KBiTe2 (R-3m, #166) by r²SCAN → volume per atom 37.2 Å^3/atom
(010) TiWB surface (Cmcm, #63) by RPA, on RPBE's structures → RPA adsorption energy of CO -2.98 eV
ZrTaS4 (P2/m, #10), scheme: MBD-FI, parts: layers by HSE06+TS → interlayer binding energy at the HSE06+TS level 35.1 meV/Å²
Pm2SeO6 (P21/c) by r²SCAN → ε_elec from r2SCAN 3.90
(010) CaZr2N3 surface (Pnma, #62) by r²SCAN → surface energy σ 1.11 J/m²
Sr2IrO4 (I41/acd), compare: mixture by PBEsol against the same mixture relaxed again → PBEsol energy relative to the mixture of competing phases 5 meV/atom
Sr3GaN3 (P63/m, #176), start: r²SCAN by GW (G0W0@r²SCAN) → computed E_gap 1.43 eV
Hf2ZrN4 (Pnma) by HSE06 → computed minimum vertical gap between the valence and conduction bands 1.99 eV, computed band gap with SOC 1.99 eV
HoVO4 (I41/amd, #141) by r²SCAN+rVV10 → DOS effective mass of electrons m_de 1.18 m_e, valence-band DOS effective mass 5.90 m_e, smallest splitting between the lowest and next conduction bands near the conduction band minimum 0.61 eV, smallest principal value of the conduction-band effective mass tensor 0.99 m_e, maximum directional electron effective mass 1.36 m_e, energy separation between the CBM and the opposite-spin conduction band edge 0.00 eV
Cu2HgSiTe2Se2 (C2), interstitial H by the study of a defect (r²SCAN+rVV10, against HSE06's band edges) → ΔE_f of the defect at midgap under optimal growth conditions for its formation 1.71 eV
Pt5SnSi (P4/mmm, #123) by the RPA on formation and cohesion (on r²SCAN's orbitals) → RPA cohesive energy 5.67 eV per atom
MgTa2O6 (Pbcn, #60), neutral oxygen vacancy (V_O) by r²SCAN → vacancy-induced Δμ_tot 0.00 μB
La2Bi4O9 (C2) by r²SCAN+rVV10 → total magnetic moment per atom 0.00 μB per atom
NaAlP2S6 (Fdd2) by r²SCAN → shear modulus G 13 GPa, modulus of elasticity 34 GPa
Mg2Ge3O8 (C2/m, #12), neutral oxygen vacancy (V_O), O-rich conditions by r²SCAN → E_form 4.85 eV
Sr2Ag2Al (Fdd2), (110) surface by PBEsol → surface energy σ 0.71 J/m²
TlIn2GaTe4 (I222) by an optimally tuned hybrid (PBE-based) → tuned short-range exact-exchange admixture 24.7 %, second central moment of the Wannier function used in the tuning procedure 4.08 Å²
CaZn2F6 (Pnma, #62) by r²SCAN → total magnetic moment per atom 0.00 μB per atom
(10-17) LiSmS2 surface (R-3m, #166) by r²SCAN → surface energy σ 0.48 J/m²
LiSr3TaO6 (R-3c, #167) by HSE06 → computed E_gap 5.43 eV
LiSr2InGe2 (Pnma, #62) by r²SCAN+rVV10 → elongation of the Wulff shape 1, flatness of the Wulff construction 1.08, relative area of the most exposed facet family in the Wulff construction 29 %, surface energy weighted by Wulff facet area fractions 0.90 J/m², formation energy ΔE_f for a 5 nm crystallite -0.485 eV per atom, Wulff shape sphericity Ψ 0.96
Na4SiO4 (P-1, #2) by r²SCAN → E_form -2.28 eV per atom; vs measured: formation enthalpy -490.3 kcal/mol (single crystal, 298 K)
YIn7Ga24O48 (Cm, #8) by B3LYP → crystal density 5.63 g/cc, formation energy with respect to competing phases 96 meV/atom
ZrGe2O6 (C2/c, #15) by HSE06 → computed minimum vertical gap between the valence and conduction bands 5.99 eV, computed band gap with SOC 5.98 eV